Q: What does HSE12 give for open-framework Si (Si24)?
A: The calculated maximum bandgap in the neighbourhood of the Fermi energy is 1.286 eV and the calculated occupied-unoccupied gap is 1.286 eV.
Experiment gives it a band gap of 1.3 eV (open-framework Si24, quasidirect).

Q: What does HSE06 give for a neutral vacant yttrium site (Va_Y) (next to 6 Al, 12 Ni and 2 Y) in YNi3AlB (P6/mmm) (36-atom simulation cell, with respect to the elemental phases) (remark: doubtful: it includes the strain energy of another functional's geometry)?
A: The formation energy is 1.09 eV.

Task: estimate the rev-vdW-DF2 result for FeIr3 (Pm-3m).
Answer: electronic DOS in a window of about ±0.4 eV centered on the Fermi energy 1.300 states/eV per atom, spin polarization around the Fermi energy 17.74 % and maximum local spin moment 2.574 μ_B

Task: estimate the r²SCAN+D3(BJ) result for NbMoS4 (Pmmn).
Answer: enthalpy of formation -1.15 eV atom⁻¹